{"compound": "Pd2AgAs", "space_group": "Fm-3m", "method": "GAM", "DOS near EF (about ±0.2 eV) [states/eV per atom]": 0.441, "mean magnitude of the group velocity on the Fermi surface [10⁵ m/s]": 6.166, "G_Hill [GPa]": 27.87, "Hill-averaged Young's modulus [GPa]": 76.63, "elastic constant C11 [GPa]": 121.8, "elastic constant C12 [GPa]": 92.21}